At the r2SCAN+D3(BJ) level, orthorhombic LaAg2Au2In in Imm2 (remark: doubtful: it includes the strain energy of another functional's geometry) shows a formation energy per atom of -0.4 eV per atom. According to DFT-r2SCAN, trigonal ordered In0.375Ga0.625P in P3m1 has a formation energy per atom of -0.4 eV per atom.